amorphous Al0.7Si0.3O0.84N0.54 by r2SCAN+rVV10 (remark: a learned potential made the glass; this method failed its lab check; its conductivities tend to be low) → Allen-Feldman thermal conductivity (600 K) 1.75 W/(m K)
amorphous Se72Ge20In8 by r2SCAN+rVV10 (remark: a learned potential made the glass; this method failed its lab check; its conductivities tend to be low) → Allen-Feldman thermal conductivity (100 K) 0.129 W/(m K), Allen-Feldman thermal conductivity (150 K) 0.137 W/(m K), Allen-Feldman thermal conductivity (200 K) 0.140 W/(m K), Allen-Feldman thermal conductivity (250 K) 0.142 W/(m K), Allen-Feldman thermal conductivity (400 K) 0.144 W/(m K), Allen-Feldman thermal conductivity (500 K) 0.145 W/(m K)
amorphous In11Ag7Se52Te30 by r2SCAN+rVV10 (remark: a learned potential made the glass; this method failed its lab check; its conductivities tend to be low) → Allen-Feldman thermal conductivity (100 K) 0.146 W/(m K), Allen-Feldman thermal conductivity (150 K) 0.153 W/(m K), Allen-Feldman thermal conductivity (200 K) 0.155 W/(m K), Allen-Feldman thermal conductivity (250 K) 0.156 W/(m K), Allen-Feldman thermal conductivity (400 K) 0.158 W/(m K), Allen-Feldman thermal conductivity (500 K) 0.158 W/(m K)
amorphous Ta2O5-Y2O3 (molar ratio 77:23) by r2SCAN+rVV10 (remark: a learned potential made the glass; this method failed its lab check; its conductivities tend to be low) → Allen-Feldman thermal conductivity (600 K) 0.850 W/(m K)
amorphous Ta2O5-La2O3 (molar ratio 73:27) by r2SCAN+rVV10 (remark: a learned potential made the glass; this method failed its lab check; its conductivities tend to be low) → Allen-Feldman thermal conductivity (600 K) 0.744 W/(m K)
amorphous Ge48Se27In13Te12 by r2SCAN+rVV10 (remark: a learned potential made the glass; this method failed its lab check; its conductivities tend to be low) → Allen-Feldman thermal conductivity (600 K) 0.212 W/(m K)
amorphous SnO2-GeO2-In2O3-ZnO (molar ratio 65.6:16.9:5.8:11.6) by r2SCAN+rVV10 (remark: a learned potential made the glass; this method failed its lab check; its conductivities tend to be low) → Allen-Feldman thermal conductivity (100 K) 0.418 W/(m K), Allen-Feldman thermal conductivity (150 K) 0.554 W/(m K), Allen-Feldman thermal conductivity (200 K) 0.648 W/(m K), Allen-Feldman thermal conductivity (250 K) 0.714 W/(m K), Allen-Feldman thermal conductivity (400 K) 0.817 W/(m K), Allen-Feldman thermal conductivity (500 K) 0.848 W/(m K)
amorphous TiO2-Nb2O5-La2O3 (molar ratio 77.3:14.7:8) by r2SCAN+rVV10 (remark: a learned potential made the glass; this method failed its lab check; its conductivities tend to be low) → Allen-Feldman thermal conductivity (100 K) 0.449 W/(m K), Allen-Feldman thermal conductivity (150 K) 0.641 W/(m K), Allen-Feldman thermal conductivity (200 K) 0.781 W/(m K), Allen-Feldman thermal conductivity (250 K) 0.882 W/(m K), Allen-Feldman thermal conductivity (400 K) 1.05 W/(m K), Allen-Feldman thermal conductivity (500 K) 1.10 W/(m K)
amorphous Si0.75Al0.25OxNy (N/(N+O) = 0.73) by r2SCAN+rVV10 (remark: a learned potential made the glass; this method failed its lab check; its conductivities tend to be low) → Allen-Feldman thermal conductivity (100 K) 0.503 W/(m K), Allen-Feldman thermal conductivity (150 K) 0.807 W/(m K), Allen-Feldman thermal conductivity (200 K) 1.04 W/(m K), Allen-Feldman thermal conductivity (250 K) 1.21 W/(m K), Allen-Feldman thermal conductivity (400 K) 1.51 W/(m K), Allen-Feldman thermal conductivity (500 K) 1.61 W/(m K)
amorphous SnO2-WO3-MgO (molar ratio 71:16:13) by r2SCAN+rVV10 (remark: a learned potential made the glass; this method failed its lab check; its conductivities tend to be low) → Allen-Feldman thermal conductivity (600 K) 0.826 W/(m K)
amorphous S70Sb22Ge8 by r2SCAN+rVV10 (remark: a learned potential made the glass; this method failed its lab check; its conductivities tend to be low) → Allen-Feldman thermal conductivity (600 K) 0.177 W/(m K)
amorphous Hf67Zr20Si13 oxide by r2SCAN+rVV10 (remark: a learned potential made the glass; this method failed its lab check; its conductivities tend to be low) → Allen-Feldman thermal conductivity (600 K) 0.963 W/(m K)
amorphous ZnO-In2O3 (29.9 mol% In2O3, balance ZnO) by r2SCAN+rVV10 (remark: a learned potential made the glass; this method failed its lab check; its conductivities tend to be low) → Allen-Feldman thermal conductivity (100 K) 0.460 W/(m K), Allen-Feldman thermal conductivity (150 K) 0.590 W/(m K), Allen-Feldman thermal conductivity (200 K) 0.678 W/(m K), Allen-Feldman thermal conductivity (250 K) 0.736 W/(m K), Allen-Feldman thermal conductivity (400 K) 0.824 W/(m K), Allen-Feldman thermal conductivity (500 K) 0.849 W/(m K)
amorphous Se52As29Sb10In9 by r2SCAN+rVV10 (remark: a learned potential made the glass; this method failed its lab check; its conductivities tend to be low) → Allen-Feldman thermal conductivity (100 K) 0.141 W/(m K), Allen-Feldman thermal conductivity (150 K) 0.150 W/(m K), Allen-Feldman thermal conductivity (200 K) 0.154 W/(m K), Allen-Feldman thermal conductivity (250 K) 0.156 W/(m K), Allen-Feldman thermal conductivity (400 K) 0.158 W/(m K), Allen-Feldman thermal conductivity (500 K) 0.158 W/(m K)
amorphous C53Si47 (2.406 g/cm3) by r2SCAN+rVV10 (remark: a learned potential made the glass; the glass is under strong stress; this method failed its lab check; its conductivities tend to be low) → Allen-Feldman thermal conductivity (100 K) 0.463 W/(m K), Allen-Feldman thermal conductivity (150 K) 0.726 W/(m K), Allen-Feldman thermal conductivity (200 K) 0.909 W/(m K), Allen-Feldman thermal conductivity (250 K) 1.03 W/(m K), Allen-Feldman thermal conductivity (400 K) 1.22 W/(m K), Allen-Feldman thermal conductivity (500 K) 1.28 W/(m K)
amorphous Se83Ge9S8 by r2SCAN+rVV10 (remark: a learned potential made the glass; this method failed its lab check; its conductivities tend to be low) → Allen-Feldman thermal conductivity (600 K) 0.125 W/(m K)
amorphous CaO-SiO2 (molar ratio 50:50) by r2SCAN+rVV10 (remark: a learned potential made the glass; this method failed its lab check; its conductivities tend to be low) → Allen-Feldman thermal conductivity (100 K) 0.470 W/(m K), Allen-Feldman thermal conductivity (150 K) 0.625 W/(m K), Allen-Feldman thermal conductivity (200 K) 0.720 W/(m K), Allen-Feldman thermal conductivity (250 K) 0.783 W/(m K), Allen-Feldman thermal conductivity (400 K) 0.885 W/(m K), Allen-Feldman thermal conductivity (500 K) 0.920 W/(m K)
amorphous Se49Sb34Ge17 by r2SCAN+rVV10 (remark: a learned potential made the glass; this method failed its lab check; its conductivities tend to be low) → Allen-Feldman thermal conductivity (600 K) 0.162 W/(m K)
amorphous Si69Al20Zr11 oxide by r2SCAN+rVV10 (remark: a learned potential made the glass; this method failed its lab check; its conductivities tend to be low) → Allen-Feldman thermal conductivity (100 K) 0.429 W/(m K), Allen-Feldman thermal conductivity (150 K) 0.594 W/(m K), Allen-Feldman thermal conductivity (200 K) 0.709 W/(m K), Allen-Feldman thermal conductivity (250 K) 0.792 W/(m K), Allen-Feldman thermal conductivity (400 K) 0.941 W/(m K), Allen-Feldman thermal conductivity (500 K) 0.995 W/(m K)
an amorphous solid of 10.0% Ga, 25.0% Ge, 65.0% Se by atoms by r2SCAN+rVV10 (remark: a learned potential made the glass; this method failed its lab check; its conductivities tend to be low) → Allen-Feldman thermal conductivity (600 K) 0.163 W/(m K)
amorphous Si58C19H16O7 (2.292 g/cm3) by r2SCAN+rVV10 (remark: a learned potential made the glass; this method failed its lab check; its conductivities tend to be low) → Allen-Feldman thermal conductivity (100 K) 0.339 W/(m K), Allen-Feldman thermal conductivity (150 K) 0.478 W/(m K), Allen-Feldman thermal conductivity (200 K) 0.567 W/(m K), Allen-Feldman thermal conductivity (250 K) 0.625 W/(m K), Allen-Feldman thermal conductivity (400 K) 0.712 W/(m K), Allen-Feldman thermal conductivity (500 K) 0.738 W/(m K)
amorphous Al2O3-MgO (molar ratio 61.3:38.7) by r2SCAN+rVV10 (remark: a learned potential made the glass; this method failed its lab check; its conductivities tend to be low) → Allen-Feldman thermal conductivity (600 K) 1.82 W/(m K)
amorphous Ga2O3-In2O3-SnO2-ZnO (molar ratio 20.4:20.4:40.8:18.3) by r2SCAN+rVV10 (remark: a learned potential made the glass; this method failed its lab check; its conductivities tend to be low) → Allen-Feldman thermal conductivity (600 K) 0.925 W/(m K)
amorphous S50Sb31Se12Ge7 by r2SCAN+rVV10 (remark: a learned potential made the glass; this method failed its lab check; its conductivities tend to be low) → Allen-Feldman thermal conductivity (100 K) 0.144 W/(m K), Allen-Feldman thermal conductivity (150 K) 0.159 W/(m K), Allen-Feldman thermal conductivity (200 K) 0.167 W/(m K), Allen-Feldman thermal conductivity (250 K) 0.171 W/(m K), Allen-Feldman thermal conductivity (400 K) 0.176 W/(m K), Allen-Feldman thermal conductivity (500 K) 0.178 W/(m K)
amorphous Al56Si44 oxynitride with 5% N by r2SCAN+rVV10 (remark: a learned potential made the glass; this method failed its lab check; its conductivities tend to be low) → Allen-Feldman thermal conductivity (100 K) 0.482 W/(m K), Allen-Feldman thermal conductivity (150 K) 0.722 W/(m K), Allen-Feldman thermal conductivity (200 K) 0.899 W/(m K), Allen-Feldman thermal conductivity (250 K) 1.03 W/(m K), Allen-Feldman thermal conductivity (400 K) 1.26 W/(m K), Allen-Feldman thermal conductivity (500 K) 1.33 W/(m K)
amorphous Si0.72Ca0.17Al0.11O0.56N0.81 by r2SCAN+rVV10 (remark: a learned potential made the glass; this method failed its lab check; its conductivities tend to be low) → Allen-Feldman thermal conductivity (100 K) 0.448 W/(m K), Allen-Feldman thermal conductivity (150 K) 0.685 W/(m K), Allen-Feldman thermal conductivity (200 K) 0.860 W/(m K), Allen-Feldman thermal conductivity (250 K) 0.990 W/(m K), Allen-Feldman thermal conductivity (400 K) 1.22 W/(m K), Allen-Feldman thermal conductivity (500 K) 1.30 W/(m K)
amorphous Ta54Ti36Hf10 oxide by r2SCAN+rVV10 (remark: a learned potential made the glass; this method failed its lab check; its conductivities tend to be low) → Allen-Feldman thermal conductivity (600 K) 0.937 W/(m K)
amorphous SiO2-Al2O3-CaO (molar ratio 50.6:23.5:25.9) by r2SCAN+rVV10 (remark: a learned potential made the glass; this method failed its lab check; its conductivities tend to be low) → Allen-Feldman thermal conductivity (600 K) 1.16 W/(m K)
amorphous Ta2O5-SiO2 (molar ratio 81.8:18.2) by r2SCAN+rVV10 (remark: a learned potential made the glass; this method failed its lab check; its conductivities tend to be low) → Allen-Feldman thermal conductivity (600 K) 0.784 W/(m K)
amorphous In2O3-Ga2O3-SnO2 (26.9 mol% Ga2O3 and 14.8 mol% SnO2, balance In2O3) by r2SCAN+rVV10 (remark: a learned potential made the glass; this method failed its lab check; its conductivities tend to be low) → Allen-Feldman thermal conductivity (600 K) 0.887 W/(m K)
amorphous Se53Te25Ge22 by r2SCAN+rVV10 (remark: a learned potential made the glass; this method failed its lab check; its conductivities tend to be low) → Allen-Feldman thermal conductivity (100 K) 0.117 W/(m K), Allen-Feldman thermal conductivity (150 K) 0.123 W/(m K), Allen-Feldman thermal conductivity (200 K) 0.125 W/(m K), Allen-Feldman thermal conductivity (250 K) 0.126 W/(m K), Allen-Feldman thermal conductivity (400 K) 0.128 W/(m K), Allen-Feldman thermal conductivity (500 K) 0.128 W/(m K)
amorphous Te56Sb21Ag15Se8 by r2SCAN+rVV10 (remark: a learned potential made the glass; this method failed its lab check; its conductivities tend to be low) → Allen-Feldman thermal conductivity (600 K) 0.175 W/(m K)